With LAK on r2SCAN geometries, we obtain for an O atom (bonded to 1 Ga and 3 Zn; 1.97 Å from the defect) at interstitial H (charge +1; as a hydroxyl; nearest metals Zn at 2.3 Å, In at 2.5 Å, In at 2.6 Å, Ga at 2.8 Å and Zn at 3.0 Å) in non-crystalline InGaZnO4 (remark: such values missed their lab check; a learned potential made the glass; the sign means little, as η is near 1) an electric quadrupole coupling constant C_Q of the O-17 nucleus of -3.46 MHz.